Formula	System	Functional	Remark	Result
a free-standing (111) film of 5 cation layers cut from polar orthorhombic (Pca21) ZrO2	polar axis c, with 1 × (O replaced by N on the positive face and H⁺ added on the negative face) per 46 Å² cell	r2SCAN on r2SCAN+rVV10 geometries	not checked against measurements; sensitive to the arrangement of H	vacuum level at the polarization's positive face minus that at its negative face 0.41 eV
free-standing (111) slab of polar orthorhombic (Pca21) HfO₂ with 2 cation layers	polar axis c, with 4 H2O taken up on each face per 45 Å² cell	r2SCAN+rVV10	not checked against measurements; some molecules are loosely bound and turn easily; sensitive to the arrangement of H	vacuum level at the polarization's positive face minus that at its negative face -0.39 eV; change in ionisation energy from the bare film (from the bulk band edge, mean of both faces) -1.48 eV
free-standing (011) slab of polar orthorhombic (Pca21) Hf₀.₅Zr₀.₅O₂ with 8 cation layers	polar axis c, Hf and Zr in alternate planes, 1×2 cell, with 1 × (OH⁻ added on the positive face and H⁺ added on the negative face) per 75 Å² cell	r2SCAN on r2SCAN+rVV10 geometries	not checked against measurements; sensitive to the arrangement of H	vacuum level at the polarization's positive face minus that at its negative face -0.64 eV